Calculated properties

hybrid DFT (HSE06) predicts that the point defect Sn(Ge) (site 2 of 7) in monoclinic Y4Ge7 in P21 (1 in every 28 substituted) has a theoretical HOMO-LUMO energy gap ΔEHL of 0.000 eV. HSE06+D3(BJ) gives monoclinic WCl3Br in C2/m a theoretical HOMO-LUMO energy gap ΔEHL of 1.093 eV. DFT (PBEsol) predicts that Pd substituting for Sn in Cu2ZnSnSe4 in I-42m (1 in 4) has a theoretical HOMO-LUMO energy gap ΔEHL of 0.000 eV. TM predicts that the point defect Sb(Mo) (site 1 of 2) in hexagonal BaMo6Te6 in P-6 (1 in every 12 substituted) has a theoretical HOMO-LUMO energy gap ΔEHL of 0.000 eV. DFT (r2SCAN) gives Sn substituting for Ga (site 3 of 7) in Ga7P5Sb2 in Cm (1 in 21) a theoretical HOMO-LUMO energy gap ΔEHL of 0.000 eV. DFT (LDA) predicts that the point defect Al(Zn) (site 3 of 5) in monoclinic Hg2Zn5Te7 in Cm (with 20% aluminum) has a theoretical HOMO-LUMO energy gap ΔEHL of 0.000 eV and a theoretical widest gap in the density of states around EF of 0.286 eV. hybrid DFT (HSE06) predicts that In substituting for Mg (4-fold site) in RbMg4Sb3 in R-3m (1 in 16) has a theoretical HOMO-LUMO energy gap ΔEHL of 0.000 eV. DFT (PBEsol) gives the neutral point defect H(i) in tetragonal Ba5Bi2O2 in P4/mmm (calculated in a cell of 36 atoms) a theoretical HOMO-LUMO energy gap ΔEHL of 0.000 eV.